Calculated properties

bare tungsten(110), full inhibitor layer of 1-octanethiol (bound by OctSH → C8H17S* + ½ H2), 1.48 nm² surface unit cell, packing density 6.1 molecules/nm² by r2SCAN+rVV10 → mean S-W bond length to the surface 2.59 Å, mean Q_Bader of a molecule's largest adsorbed fragment -0.59 e, change in the cell's dipole moment from the uninhibited surface (positive if its positive end points outward) 1.67 e Å